Calculated properties

BaAg2 (P6/mmm, No. 191)
functional: DFT-PBEsol
density of electronic states g(E) within roughly 0.2 eV on either side of the Fermi level: 0.419 states/eV per atom
mean magnitude of the group velocity on the Fermi surface: 5.807 10⁵ m/s
G_Hill: 16.74 GPa
Young's modulus E in the Hill approximation: 43.91 GPa
elastic tensor component C11: 75.27 GPa
elastic tensor component C12: 42.67 GPa

Y2Mn2Ga2Ge (C2/m, No. 12)
functional: DFT-r2SCAN
density of electronic states g(E) within roughly 0.2 eV on either side of the Fermi level: 0.634 states/eV per atom

ZrIr7 (Fm-3m)
functional: DFT (LDA)
density of electronic states g(E) within roughly 0.2 eV on either side of the Fermi level: 0.706 states/eV per atom
G_Hill: 211.5 GPa
Young's modulus E in the Hill approximation: 530.1 GPa
elastic tensor component C11: 560.0 GPa
elastic tensor component C12: 256.9 GPa
elastic tensor component C44: 264.5 GPa

Ni4Cu3In3 (P2/m, No. 10)
functional: MS1
remark: doubtful: the cell isn't fully relaxed
density of electronic states g(E) within roughly 0.2 eV on either side of the Fermi level: 0.553 states/eV per atom